DFT results

PbI + I⁻ channel of DEA to gaseous PbI2
functional: B2GP-PLYP-D3(BJ)//ωB97X-D3(BJ)
remark: not checked against measurements
thermochemical threshold energy at 0 K: -0.53 eV

gas-phase dissociative ionization e⁻ + iBu → CH3CH(CH)CH3⁺ (rearranged) + H + 2 e⁻, parent molecule: isobutyl radical
functional: B2GP-PLYP-D3(BJ)//ωB97X-D3(BJ)
remark: not checked against measurements
thermochemical threshold energy at 0 K: 10.16 eV

dissociative attachment of a free electron to an isolated BrCl molecule to form Br⁻ and Cl
functional: PBE0-D3(BJ)//ωB97X-D3(BJ)
remark: not checked against measurements
thermochemical threshold energy at 0 K: -1.02 eV

O⁻ formation from gaseous SO2H2 by electron-induced ion-pair dissociation, leaving S(O)H2⁺
functional: PBE0-D3(BJ)//ωB97X-D3(BJ)
remark: not checked against measurements
thermochemical threshold energy at 0 K: 12.90 eV

the gas-phase dissociative ionization e⁻ + SiMe2(OMe) → SiMe2⁺ + OCH3 + 2 e⁻
functional: PBE0-D3(BJ)//ωB97X-D3(BJ)
remark: not checked against measurements
thermochemical threshold energy at 0 K: 11.31 eV

SiH(CF3) + H⁻ channel of DEA to gaseous SiH2(CF3)
functional: B2GP-PLYP-D3(BJ)//ωB97X-D3(BJ)
remark: not checked against measurements
thermochemical threshold energy at 0 K: 2.33 eV

dissociative electron ionisation of an isolated BOF molecule giving neutral BO, F⁺ and 2 outgoing electrons
functional: r²SCAN-D4//ωB97X-D3(BJ)
remark: not checked against measurements
thermochemical threshold energy at 0 K: 24.28 eV

gas-phase dissociative ionization e⁻ + nBuNH2 → NH2CH2CH2 + C2H5⁺ + 2 e⁻, parent molecule: butylamine
functional: B2GP-PLYP-D3(BJ)//ωB97X-D3(BJ)
remark: this method's mean absolute error is over its lab check's limit
thermochemical threshold energy at 0 K: 11.71 eV

the gas-phase dissociative ionization e⁻ + SiHCl3 → SiCl3 + H⁺ + 2 e⁻
functional: B2GP-PLYP-D3(BJ)//ωB97X-D3(BJ)
remark: not checked against measurements
thermochemical threshold energy at 0 K: 17.38 eV

gas-phase dissociative electron attachment e⁻ + (CH2SiH2)3 → C3H11Si3 (SMILES [CH]1[SiH2]C[SiH2]C[SiH2]1) + H⁻, parent molecule: 1,3,5-trisilacyclohexane
functional: PBE0-D3(BJ)//ωB97X-D3(BJ)
remark: not checked against measurements
thermochemical threshold energy at 0 K: 3.48 eV

dissociative ionization of gaseous FeF2(CO)3 to FeF2(CO)2⁺ + CO + 2e⁻ by electron impact
functional: ωB97M-V//ωB97X-D3(BJ)
remark: not checked against measurements; a ground state's spin is unsure
thermochemical threshold energy at 0 K: 9.48 eV

BH2(AsH3)⁻/BH3(AsH3) DEA channel (gas phase, H atom loss with anion rearrangement)
functional: CCSD(T)//ωB97X-D3(BJ)
remark: not checked against measurements
thermochemical threshold energy at 0 K: 0.55 eV

the gas-phase dissociative ionization e⁻ + ZnCl(OSiH3) → ZnCl + SiH3O⁺ (rearranged) + 2 e⁻
functional: CCSD(T)//ωB97X-D3(BJ)
remark: not checked against measurements
thermochemical threshold energy at 0 K: 10.77 eV

gas-phase dissociative ionization e⁻ + ZrCl3(NHtBu) → ZrCl2(NHtBu)⁺ (rearranged) + Cl + 2 e⁻
functional: r²SCAN-D4//ωB97X-D3(BJ)
remark: not checked against measurements
thermochemical threshold energy at 0 K: 11.58 eV

gas-phase dissociative ionization e⁻ + Ni(iPr-amd) → Ni + iPr-amd⁺ (rearranged) + 2 e⁻, iPr-amd: N,N'-diisopropylacetamidinato
functional: B2GP-PLYP-D3(BJ)//ωB97X-D3(BJ)
remark: not checked against measurements
thermochemical threshold energy at 0 K: 8.83 eV

dissociative electron ionisation of an isolated FeF3 molecule giving neutral FeF2, F⁺ and 2 outgoing electrons
functional: B2GP-PLYP-D3(BJ)//ωB97X-D3(BJ)
remark: not checked against measurements
thermochemical threshold energy at 0 K: 20.73 eV

gas-phase dissociative electron attachment e⁻ + InMe2(NHMe) → InMe(NHMe) + CH3⁻
functional: CCSD(T)//ωB97X-D3(BJ)
remark: not checked against measurements
thermochemical threshold energy at 0 K: 2.68 eV

reaction COF2(g) + e⁻ → FCO⁺(g) + F(g) + 2e⁻
functional: PBE0-D3(BJ)//ωB97X-D3(BJ)
remark: not checked against measurements
thermochemical threshold energy at 0 K: 14.62 eV

gas-phase dissociative ionization e⁻ + Ta(OMe) → Ta⁺ + OCH3 + 2 e⁻
functional: ωB97M-V//ωB97X-D3(BJ)
remark: not checked against measurements; an atom's spin-orbit lowering may be too small
thermochemical threshold energy at 0 K: 11.93 eV

gas-phase dissociative electron attachment e⁻ + Mo(PMe3) → Mo⁻ + PMe3
functional: CCSD(T)//ωB97X-D3(BJ)
remark: not checked against measurements; a ground state's spin is unsure
thermochemical threshold energy at 0 K: -0.27 eV

gas-phase dissociative ionization e⁻ + Br2 → Br⁺ + Br + 2 e⁻, parent molecule: bromine
functional: ωB97M-V//ωB97X-D3(BJ)
thermochemical threshold energy at 0 K: 13.50 eV

the gas-phase dissociative electron attachment e⁻ + MoO(Me-amd) → MoO + Me-amd⁻, Me-amd: N,N'-dimethylacetamidinato
functional: PBE0-D3(BJ)//ωB97X-D3(BJ)
remark: not checked against measurements
thermochemical threshold energy at 0 K: 2.91 eV

gas-phase dissociative ionization e⁻ + SbCl2(OMe) → SbCl(OMe)⁺ + Cl + 2 e⁻
functional: ωB97M-V//ωB97X-D3(BJ)
remark: not checked against measurements
thermochemical threshold energy at 0 K: 11.17 eV

the gas-phase dissociative ionization e⁻ + SbO2F → SbOF⁺ + O + 2 e⁻
functional: r²SCAN-D4//ωB97X-D3(BJ)
remark: not checked against measurements
thermochemical threshold energy at 0 K: 12.51 eV

gas-phase dissociative ionization e⁻ + TaCpCl4 → TaCpCl3 + Cl⁺ + 2 e⁻
functional: ωB97M-V//ωB97X-D3(BJ)
remark: not checked against measurements
thermochemical threshold energy at 0 K: 16.25 eV

the gas-phase dissociative ionization e⁻ + HfHF2 → HfF2 + H⁺ + 2 e⁻
functional: PBE0-D3(BJ)//ωB97X-D3(BJ)
remark: not checked against measurements; the spin-orbit correction may lower a closed shell slightly too much
thermochemical threshold energy at 0 K: 16.68 eV

gas-phase ion-pair formation e⁻ + HfEt(NMe2)2 → HfEt(NMe2)⁺ (rearranged) + NMe2⁻ + e⁻
functional: ωB97M-V//ωB97X-D3(BJ)
remark: not checked against measurements
thermochemical threshold energy at 0 K: 9.22 eV

gas-phase ion-pair formation e⁻ + TiCl3(acac) → TiCl3⁻ + acac⁺ (rearranged) + e⁻, acac: acetylacetonato
functional: ωB97M-V//ωB97X-D3(BJ)
remark: not checked against measurements; far from the other functionals
thermochemical threshold energy at 0 K: 9.69 eV

the gas-phase ion-pair formation e⁻ + NMe2Pr → nPr⁺ (rearranged) + NMe2⁻ + e⁻, parent molecule: N,N-dimethylpropylamine
functional: r²SCAN-D4//ωB97X-D3(BJ)
remark: not checked against measurements
thermochemical threshold energy at 0 K: 9.71 eV

Cl-loss channel forming SiF2Cl⁻ in DEA to gaseous SiF2Cl2
functional: PBE0-D3(BJ)//ωB97X-D3(BJ)
remark: not checked against measurements
thermochemical threshold energy at 0 K: 2.28 eV

gas-phase dissociative ionization e⁻ + RuCp(SiH3)(CO)2 → RuCp(CO)2⁺ + SiH3 + 2 e⁻
functional: r²SCAN-D4//ωB97X-D3(BJ)
remark: not checked against measurements
thermochemical threshold energy at 0 K: 10.01 eV

Si(NCO) + F⁻ channel of DEA to gaseous SiF(NCO)
functional: ωB97M-V//ωB97X-D3(BJ)
remark: not checked against measurements
thermochemical threshold energy at 0 K: 3.06 eV